r2SCAN predicts that an O atom (bonded to 1 In, 1 Ga and 1 Zn; 3.55 Å from the defect) at interstitial H (charge -1; as a hydroxyl; nearest metals Ga at 2.5 Å, In at 2.6 Å, Zn at 2.8 Å, In at 3.0 Å and In at 3.1 Å) in InGaZnO4 (amorphous, low density, 5.24 g/cm³) (remark: such values missed their lab check; a learned potential made the glass; metals trap two of the electrons, and in HSE06 such forms are almost never as stable as charge +1) has a ¹⁷O quadrupole coupling C_Q (eQV_zz/h) of 5.96 MHz and a η (EFG) of 0.17.